Simulation summary

* F_i near the a-Al₂O₃/a-InGaZn₄O₇ interface, 0.1 Å into the amorphous Al2O3 from interface 1, bonded to 1 Al + 1 Zn at charge +1, bonded to 2 Al at charge -1: DFT-HSE06 (remark: one site in one model; a metastable level; the glass itself may hold the carrier; includes a wider rearrangement of the stack; the defect moves or rebonds away from this site; not converged with the cell's size; this method missed its lab check) Et − Ev (0/-1), a-InGaZn₄O₇ 0.61 eV, thermodynamic transition level (0/-1), energy below the conduction band minimum of amorphous InGaZn₄O₇ 1.86 eV, Et − Ev (0/-1), a-Al₂O₃ 0.47 eV, thermodynamic transition level (0/-1), energy below the conduction band minimum of amorphous Al₂O₃ 4.97 eV
* C_O + H near the interface of amorphous HfO₂ on amorphous InGaZn₄O₇, 0.2 Å into the amorphous HfO2 from interface 1: DFT-r2SCAN (remark: one site in one model; one charge is only metastable; the glass itself may hold the carrier; its depth differs with its charge; the same calculation in HSE06 missed its lab check) Et − Ev (0/-1), a-InGaZn₄O₇ 1.33 eV